Calculated properties

AFQMC on cohesion (against r2SCAN) gives rhombohedral CsInO<sub>2</sub> (R-3m) a correction by AFQMC to the cohesive energy of 0.06 eV per atom.
AFQMC on cohesion (against r2SCAN) predicts that orthorhombic CuBSeS (I2<sub>1</sub>2<sub>1</sub>2<sub>1</sub>) has a correction by AFQMC to the cohesive energy of -0.01 eV per atom.